First-principles data

[GGA-PBEsol] β-Si3N4(0001) with surface densities of 6.0 nm⁻² for NH2 and 6.0 nm⁻² for NH, band of the symmetric N-H stretch of NH2 bonded to Hf (one mode per cell) at the reacting site before the step N-HfCl2(NH2)* + NH3 → N-HfCl(NH2)2* + HCl (earlier: HfCl4 binds at N-H and loses Cl as HCl, then NH3 replaces the grafted group's Cl with NH2, releasing HCl), 1.5 nm² cell (remark: not checked against measurements; rough, from few k-points): infrared intensity (per cell, summed over both in-plane directions) = 1.4 km/mol
[GGA-PBEsol] Mo (Im-3m, cubic), Ru_Mo at a ⟨100⟩-type edge dislocation, Burgers vector ⟨100⟩, line along ⟨011⟩, glide plane (011), one defect per 8.9 Å of line: distance from Ru to its nearest atom (in the bulk) = 2.73 Å, Löwdin charge of Ru (in the bulk) = 0.14 e
[r²SCAN] baddeleyite-type HfO2, interstitial W (W_i), net spin 0 μB at charge +6 and 1 μB at charge +5 (remark: an unsure charge correction; the host also self-traps holes; such barriers missed their lab check, and real ones can be far lower): classical capture barrier from the configuration-coordinate curves (hole capture at charge +5) = 0.07 eV, Marcus capture barrier (hole capture at charge +5) = 0.07 eV
[LAK on r2SCAN geometries] amorphous In-Ga mixed oxide with a molar In-to-Ga ratio of 1:5, Ga atom (bonded to 6 O; 3.49 Å from the defect) at an O vacancy holding one H (charge -1; as H on metal; the missing O was bonded to 1 In and 2 Ga; nearest metals In at 1.8 Å, Ga at 2.0 Å, Ga at 2.2 Å, Ga at 3.3 Å and Ga at 3.5 Å) (remark: such values missed their lab check; a learned potential made the glass; metals trap two of the electrons, and in HSE06 such forms are almost never as stable as charge +1): quadrupole coupling C_Q of ⁷¹Ga = -29.2 MHz
[r²SCAN] amorphous In-Zn mixed oxide with a molar In-to-Zn ratio of 5:1, In atom (bonded to 6 O; 3.98 Å from the defect) at an O vacancy (charge +2; the missing O was bonded to 3 In; nearest metals In at 2.3 Å, In at 2.5 Å, In at 3.2 Å, In at 3.6 Å and In at 3.7 Å) (remark: not checked against measurements; a learned potential made the glass; includes a lasting rearrangement of the glass; without the cell's charged background, about 0.2 eV higher per unit of positive charge; with the core hole its sign may differ): initial-state In 1s binding-energy shift (relative to its element's mean in the defect-free film) = -0.40 eV, initial-state In 1s binding-energy shift (relative to the same atom without the defect) = -0.07 eV
[HSE06] near-interface Si vacancy in SiO2/Si0.75Ge0.25(001) with the Si0.75Ge0.25 strained to match Si, 5.0 Å into the Si0.75Ge0.25 from interface 1, at a site bonded to 1 Ge + 3 Si, Fermi level at the VBM of Si0.75Ge0.25, against Si (remark: one site in one model; not converged with the cell's size; not checked against measurements): formation energy (charge +1) = 3.47 eV, formation energy (charge -1) = 3.77 eV
[r2SCAN+rVV10] initially bare GaN(10-10), after adsorbing 6.1 HBr per nm², 0.99 nm² cell: mean Bader charge (added H bonded to 1 N) = 0.41 e, mean H-N bond length (added H bonded to 1 N) = 1.026 Å
[one-shot HSE06 on r2SCAN+rVV10 orbitals and geometries] substrate-free Hf0.5Zr0.5O2 film 6 cation layers thick, cut parallel to the (010) plane of the antipolar Pbca crystal, indexed on a 10.0 × 5.2 × 5.1 Å cell, Hf and Zr in alternate planes, with 5 H2O taken up on each face per 51 Å² cell (remark: the same calculation in r2SCAN+rVV10 missed its lab check; the bare film is only metastable): energy change from the bare film (per H2O taken up, negative if favorable) = -1.132 eV